1. Cr(CO)6 adsorbed on hydroxylated α-Al2O3(0001), with 15.3 bridging OH per nm², coverage 0.73 per nm², intact: RPBE-D3//r2SCAN+rVV10 (remark: not checked against measurements) binding energy to the surface (negative if bound) -0.49 eV
2. near-interfacial V_In defect with one H atom added, a-HfO2 on a-In2O3, 3.0 Å into the a-In2O3 from interface 1: TASK (remark: one site in one model; the glass itself may hold the carrier; includes a wider rearrangement of the stack; a broken-symmetry spin state; its depth differs with its charge; the same calculation in HSE06 missed its lab check) +3/0 CTL referenced to the VBM of amorphous In2O3 0.04 eV
3. 4H-silicon carbide, phosphorus-vacancy pair (P_Si–v_C), 4H polytype, charge 0, spin 1/2, on the quasi-cubic site of C and the quasi-cubic site of Si, about Cs symmetry, nucleus: Si with 3 C at 1.89 Å, with the most spin: PBEsol on HSE06 geometries (remark: the isotropic part lacks core polarization) ²⁹Si Fermi contact term -373 MHz, axial spin-dipolar term b of the ²⁹Si A-tensor (A∥ = a_iso + 2b) -42.6 MHz
4. 0.25 ML O(hcp)/Ru(0001)-(2×2), C atom (bonded to 2 H and 2 C; one of 2 alike) of intact adsorbed Ru(EtCp)2, adsorption density 0.99 nm⁻²: r2SCAN on r2SCAN+rVV10 geometries ground-state QTAIM charge of C 0.11 e, final-state Bader charge of C, including the core-hole charge -1.09 e, extra electrons in the adsorbate's Bader volumes with the core hole relative to the ground state (overestimate of charge transfer) 0.36, range of initial-state C 1s core-level shifts among like atoms (max − min) 0.09 eV
5. dangling bond on an N atom bonded to two Si, near Si3N4/polar-GaN interfaces, 5.5 Å into the amorphous Si3N4 from interface 1, the Ga face, (0001), of GaN against Si3N4, total charge 0, reaction: N• + H2 → N-H + H: r2SCAN meta-GGA (remark: one path at one site in one model; the released atom ends up bonded, not free; the start is hardly a minimum; only H's modes are counted; not checked against measurements) ΔE_ZPE‡ (forward, H) -0.072 eV, zero-point vibrational energy (ZPVE) correction to the forward barrier height, deuterium case -0.051 eV, zero-point correction to the reverse barrier with hydrogen -0.068 eV, ZPE(transition state) − ZPE(final state) for deuterium -0.048 eV, zero-point vibrational energy (ZPVE) correction to the energy of reaction, with H -0.004 eV, zero-point energy contribution to ΔE of reaction, with deuterium -0.003 eV
6. non-crystalline SiO2 with 4.1 surface OH groups per square nanometer, reaction O-[C5H13O2Si]* + MoO2Cl2 → O-MoOCl2(O[C5H13O2Si])* at a full inhibitor layer of trimethoxy(propyl)silane (bound by Si(nPr)(OMe)3 + H* → SiC5H13O2* + CH4O; 2.8 per nm²), less one molecule per cell,, surface cell area 1.45 nm²: r2SCAN+rVV10 (remark: not checked against measurements; one patch of a glass that a learned potential made; the slab has a lower form) final-state energy with products adsorbed, relative to reactants at infinite separation -0.26 eV
7. near-interface H interstitial in the m-HfO2(001)/a-SiO2 stack, 5.6 Å into the monoclinic HfO2 from interface 2, bonded to 1 O at charge +1, bonded to 3 Hf at charge -1, Fermi level at the VBM of monoclinic HfO2, against H2 molecules: HSE06 hybrid DFT (remark: one site in one model; not checked against measurements) E_form(q = +1) -2.68 eV
8. NH2/OH/NH-terminated amorphous Si2N2O (1.7, 3.4 and 3.4 groups/nm², respectively), band of the Si-O stretch of OH bonded to Si (the lower in wavenumber of 2 such; 2 modes per cell), 1.2 nm² surface cell: r2SCAN+rVV10 (remark: such values missed their lab check in r2SCAN+rVV10; one small patch, and a learned potential made the glass) ν̃_harm of the band's lowest-wavenumber component 861 cm^-1, highest harmonic frequency in the band 890 cm^-1, harmonic frequency ω seen with the IR field perpendicular to the surface plane 863 cm^-1, harmonic frequency ω as probed by a surface-parallel IR field 888 cm^-1
9. amorphous In-Ga-Zn oxide (In:Ga:Zn = 10:1:1), In atom (neighbours O at 2.02, 2.03 and 2.06 Å; H at 1.79 Å; nearest metal Ga at 3.37 Å; 1.79 Å from the defect) at an O vacancy holding one H (charge +1; as H on metal; the missing O was bonded to 3 In; nearest metals In at 1.8 Å, In at 2.2 Å, In at 2.3 Å, In at 3.2 Å and In at 3.6 Å): r2SCAN meta-GGA (remark: such values missed their lab check, which had only other elements; a learned potential made the glass) ¹¹⁵In quadrupolar coupling constant C_Q 64 MHz, EFG asymmetry parameter η 0.47
10. the asymmetric 27.8° grain boundary (2 -8 7)/(-10 4 1) (Σ13) in fluorite AuAl2: r2SCAN meta-GGA (remark: may depend on the cell's size) maximum interstitial hole radius, hole centre to nearest atom centre 2.63 Å
11. a perfect crystal of bcc Mo, pulled normal to (111) at 0 K with the lateral lattice held and no shear, in its smallest cell, which allows no slip, tension positive: RPBE axial stress at an applied strain of 18% 34.7 GPa, axial stress at an applied strain of 21% 36.8 GPa, axial stress at an applied strain of 24% 38.4 GPa, axial stress at an applied strain of 27% 39.7 GPa, axial stress at an applied strain of 30% 40.3 GPa, axial stress at an applied strain of 31.5% 40.3 GPa
12. CH3CH2NHCH3 on Ni/Si-terminated NiSi(111): detailed balance with unit sticking on RPBE//rev-vdW-DF2 (remark: the same calculation in rev-vdW-DF2 missed its lab check on binding energies) lg(k_des/s⁻¹) at T = 200 °C 11.3, lg(k_des/s⁻¹) at T = 300 °C 12.3, lg(k_des/s⁻¹) at T = 400 °C 12.9
13. dissociative electron attachment to gas-phase SbCl2I yielding SbCl2⁻ + I: PBE0-D3(BJ)//ωB97X-D3(BJ) (remark: not checked against measurements; a ground state's spin is unsure) 0 K thermochemical limit for the reaction 0.41 eV
14. amorphous InGaZnO4 of low density (4.75 g/cm³), O atom (bonded to 2 In and 2 Zn; 1.53 Å from the defect) at an O vacancy (charge +2; the missing O was bonded to 1 In and 3 Zn; nearest metals In at 2.0 Å, Zn at 2.0 Å, Zn at 2.3 Å, Zn at 3.1 Å and Zn at 3.2 Å): r2SCAN meta-GGA (remark: not checked against measurements; a learned potential made the glass; without the cell's charged background, about 0.2 eV higher per unit of positive charge; with the core hole its sign may differ) ΔEB(O 1s, initial state) with respect to the pristine-film O average 0.27 eV, initial-state O 1s core-level shift (CLS) from the same atom's binding energy in the pristine structure 0.49 eV
15. amorphous ternary oxide containing indium and zinc in a mole ratio of 1 to 5, O atom (bonded to 1 In and 3 Zn; 2.44 Å from the defect) at interstitial H (charge -1; as a hydroxyl; nearest metals Zn at 2.4 Å, Zn at 2.4 Å, Zn at 2.6 Å, Zn at 2.8 Å and Zn at 2.9 Å): LAK on r2SCAN geometries (remark: such values missed their lab check; a learned potential made the glass; it may ionize in a larger cell; metals trap two of the electrons, and in HSE06 such forms are almost never as stable as charge +1; includes a lasting rearrangement of the glass; the sign means little, as η is near 1) ¹⁷O quadrupole coupling constant (C_Q) -2.28 MHz
16. baddeleyite (zirconium dioxide), titanium-for-zirconium substitution, charge state +2, total spin 1, approximate point group C1: r2SCAN on HSE06 geometries (remark: a lower, rearranged state exists) net spin magnetization summed over all O sites 2.12 electrons, net spin magnetization summed over all Ti sites -0.06 electrons, net spin magnetization summed over all Zr sites -0.06 electrons
17. monoclinic hafnia, hydrogen-hydrogen pair (H_i–H_i), net spin moment: 0 μB for charge 0, 1 μB for charge -1: r2SCAN meta-GGA (remark: one charge is never the lowest (negative U); one vibration describes it poorly; one charge would lose its carrier to a band; such values missed their lab check) Huang–Rhys factor in charge state 0, starting from the geometry of charge state -1 16, effective vibrational energy ħΩ of the charge 0 state along the 0/-1 configuration coordinate 90 meV, effective vibrational energy ħΩ of the charge -1 state along the 0/-1 configuration coordinate 70 meV
18. AlSb [F-43m], As on Al's site, neutral, 1e20 defects/cm³: HSE06 (partly with r2SCAN force constants) + T-matrix and Boltzmann transport (remark: the same calculation in r2SCAN missed its lab check; from a small supercell, whose images affect the defect strongly) drop in κ_lat at T = 300 K 70 %, increase in thermal resistivity at 300 K 34 m K/kW
19. GaN(0001) with a full mixed monolayer on the first-layer Ga atoms (75% NH2, 25% NH3), band of the Ga-N stretch of NH3 bonded to Ga (3 modes per cell), 1.0 nm² surface cell: r2SCAN+rVV10 (remark: not checked against measurements; the slab has an unscreened polarization field) IR intensity per cell with the field normal to the surface 1.8 km/mol
20. SiGe (F-43m) with Tl on 1.56% of the Ge sites (3.7×10²⁰ cm⁻³), ordered alloy, periodic array of neutral dopants, at the undoped r2SCAN lattice, no spin-orbit coupling: r2SCAN meta-GGA (remark: the same calculation in HSE06 missed its lab check) theoretical band-gap change ΔEg for jellium hole doping of the pure host to the same carrier concentration 0.008 eV, optical mass of the pristine host at the same hole density with compensating jellium 0.299 m0, bare plasma frequency ωp of the pristine host at equal hole density in a uniform neutralising background 1.30 eV
21. the aqueous cleavage of the Si-O bond of Si(OH)2F-OSiH3 (a cluster model of SiO2) by H3PO4 with H3O⁺, 3 further explicit waters, etchant at 1 mol/L, its parts already together, an alternative to the lowest path found, associative path: ωB97M-V/C-PCM//B3LYP-D4 (remark: this method missed its lab check) Gibbs free energy barrier at 25 °C (largest rise from the reactants or any preceding minimum) 79.6 kJ/mol
22. HfO2/nitrided SiO2 on Si(001), O atom (bonded to 1 Si at 1.62 Å and 2 Hf at 2.11 to 2.31 Å; 0.2 Å into the amorphous SiO2 from the SiO2/HfO2 interface nearest the channel's lower face) in a stack: HSE06 ΔSCF (remark: atoms' shifts narrowly missed their lab check; one small model of the interface) shift in oxygen 1s binding energy from the average for atoms inside the amorphous SiO2 layer atop the channel -0.26 eV
23. Cu(hfac)2 adsorbed on Al-terminated θ-CuAl2(001) precovered with 0.5 hfac per nm², 1.83 nm² cell, hfac: hexafluoroacetylacetonate: rev-vdW-DF2 (remark: an adsorbed state may be short-lived; it may split as it lands) sum of net atomic Bader charges over the adsorbate -4.97 e, change in work function due to adsorption 0.12 eV, highest harmonic vibrational frequency of the adsorbate 3099 cm^-1
24. β-silicon nitride, mercury-for-silicon substitution, lowest formation energy configuration for each q: HSE06 hybrid DFT (remark: the supercell may bias an open shell's anisotropy; it may have changed its form; not checked against measurements) ε(0/-1) − E_VBM at +2% biaxial (001) strain 0.837 eV